{"formula": "ScPt5P", "sg": "P4/mmm", "case": "V_{Pt}× center (12-fold site), calculated in a cell of 28 atoms", "xc": "DFT-r2SCAN", "mean outward shift of the defect site's first shell of neighbours [Å]": -0.030, "largest shift of a host atom [Å]": 0.075}
{"formula": "Ga8Te3Se4S", "sg": "P1", "case": "P_{Se} center (site 3 of 4), substitution level 1/8", "xc": "M06-SX", "calculated widest gap near the Fermi level [eV]": 0.875, "calculated gap between filled and empty levels [eV]": 0.000}
{"formula": "Ag4Zn4AlGa3Te12", "sg": "P1", "xc": "DFT-HSE06", "calculated band gap [eV]": 1.02}
{"formula": "InAl4N5", "sg": "I-4", "xc": "PBEsol+D3", "remark": "doubtful", "hole mass (harmonic mean over directions) [m_e]": 0.622}
{"formula": "BaZnAl2", "sg": "R-3m", "case": "(11-20) surface, 8.6-Å-thick slab", "xc": "TM", "remark": "doubtful: it includes the strain energy of another functional's geometry", "surface energy [J/m2]": 0.81}
{"formula": "Ag2In", "sg": "Pnma", "case": "(010) surface, 4.2-Å-thick slab", "xc": "PET-MAD-S 1.6 (machine-learned potential)", "surface energy [J/m2]": 0.80}
{"formula": "Ge3Si", "sg": "P21/m", "case": "(100) surface, H-passivated thin film, t = 13.7 Å", "xc": "r2SCAN+rVV10", "calculated smallest direct gap [eV]": 0.945}
{"formula": "Sr2Ga3", "sg": "Cmcm", "case": "(001) surface, 6.5 Å film", "xc": "DFT-PBEsol", "work function [eV]": 3.05}
{"formula": "La3Pt2In3", "sg": "P-62m", "case": "(10-10) surface, 20.2 Å film", "xc": "DFT-r2SCAN", "calculated band gap [eV]": 0.00}
{"formula": "Hf3AlN", "sg": "Cmcm", "case": "W_{Hf} center (15-fold site), substitution level 1/18", "xc": "DFT-HSE06", "substitution energy [eV]": 1.72}
{"formula": "ZrAuIn", "sg": "P-62m", "case": "(10-10) surface, 12.4-Å-thick slab", "xc": "r2SCAN+SOC", "density of states within about 0.2 eV of the Fermi level [states/eV per atom]": 0.717}
{"formula": "TiPtSeSTe2", "sg": "P1", "xc": "MACE-MPA-0 (machine-learned potential)", "remark": "doubtful: it includes the strain energy of another functional's geometry", "energy of mixing from TiPtSe2Te2 and TiPtS2Te2 in the Cm structure [meV/atom]": 2.972}
{"formula": "AgAl", "sg": "I4mm", "case": "V_{Ag}× center (site 2 of 4), Al-rich limit, 24-atom supercell", "xc": "DFT (LDA)", "remark": "doubtful: it includes the strain energy of another functional's geometry", "formation energy [eV]": 0.87}
{"formula": "In4Al3AsSb6", "sg": "Cm", "case": "V_{In}× center (site 2 of 4), 42-atom supercell, elemental reference states", "xc": "DFT-HSE06", "remark": "doubtful: it includes the strain energy of another functional's geometry", "formation energy [eV]": 3.09}
{"formula": "Ti6In2O", "sg": "Fm-3m", "xc": "DFT-r2SCAN", "volume [Å³/atom]": 16.1}
{"formula": "L12 TiPt3", "case": "Y_{Ti} center, substitution level 1/8", "xc": "DFT-r2SCAN", "density of states within about 0.4 eV of the Fermi level [states/eV per atom]": 0.464}
{"formula": "Nb3Ru", "sg": "Pm-3n", "case": "V_{Nb}× center, calculated in a cell of 32 atoms", "xc": "r2SCAN+SOC", "density of states within about 0.4 eV of the Fermi level [states/eV per atom]": 0.789}
{"formula": "delafossite PdCoO2", "sg": "R-3m", "case": "Ca_{Co} center, substitution level 1/7", "xc": "r2SCAN+rVV10", "remark": "doubtful", "density of states within about 0.4 eV of the Fermi level [states/eV per atom]": 0.351}
{"formula": "Sn2GeSi", "sg": "Cm", "case": "V_{Ge}× center (next to 4 Sn), 24-atom supercell, elemental reference states", "xc": "DFT-PBEsol", "formation energy [eV]": 1.45}
{"formula": "Y7Ir2Te2", "sg": "Imm2", "xc": "DFT (LDA)", "remark": "doubtful: it includes the strain energy of another functional's geometry", "formation energy [eV/atom]": -0.91}
{"formula": "Hg2Zn3Se5", "sg": "Imm2", "case": "(100) surface, 6.2-Å-thick slab", "xc": "DFT-HSE06", "ionization energy [eV]": 6.09}
{"formula": "Sc3InO", "sg": "R-3m", "case": "N_{O} center, substitution level 1/7", "xc": "optPBE-vdW", "density of states within about 0.4 eV of the Fermi level [states/eV per atom]": 0.678}
{"formula": "MnCo2Ni4Pt", "sg": "Fmm2", "xc": "DFT-r2SCAN", "formation energy [eV/atom]": -0.13}
{"formula": "Ta4FeZn", "sg": "P4/mcc", "case": "(101) surface, 3.9-Å-thick slab", "xc": "DFT-PBEsol", "density of states within about 0.2 eV of the Fermi level [states/eV per atom]": 1.177}
{"formula": "CaCu2O3", "sg": "Pmmn", "case": "Pd_{Cu} center, substitution level 1/16", "xc": "r2SCAN+SOC", "density of states within about 0.4 eV of the Fermi level [states/eV per atom]": 0.273}
{"formula": "Ca3Gd4O9", "sg": "R3", "case": "Bi_{Ca} center (site 3 of 3), substitution level 1/6", "xc": "DFT-PBEsol", "net spin moment of the cell [μB]": 57, "largest spin moment on one atom [μB]": 6.850}
{"formula": "Ag6AsPS6", "sg": "R3", "xc": "MACE-MPA-0 (machine-learned potential)", "remark": "doubtful: it relaxed to a cell whose proportions differ from the given one's by over 8%", "volume [Å³/atom]": 22.3}
{"formula": "PbHfO3", "sg": "P21/m", "case": "(010) surface, 5.1 Å film", "xc": "HSEsol", "ionization energy [eV]": 6.35}
{"formula": "Sc2CoSiGe", "sg": "C2/m", "case": "Hf substituting for Sc (6-fold site), 1 in 12", "xc": "DFT-r2SCAN", "lattice constant a [Å]": 9.895, "lattice constant b [Å]": 3.940, "lattice constant c [Å]": 9.526, "mean distance from the doped site to its 6 nearest neighbours [Å]": 2.817, "change in volume per atom [%]": -0.455}
{"formula": "Zr6FeAs2", "sg": "P-62m", "xc": "DFT-PBEsol", "bulk modulus [GPa]": 135}
{"formula": "Mg3Y3PdCuGa", "sg": "P-6", "case": "Cd_{Cu} center, 25% Cd doping", "xc": "DFT-r2SCAN", "density of states within about 0.4 eV of the Fermi level [states/eV per atom]": 0.654}
{"formula": "AuAl", "sg": "I4/mcm", "case": "Zn substituting for Al, 1 in 16", "xc": "PET-OMat-S (machine-learned potential)", "substitution energy [eV]": 0.54}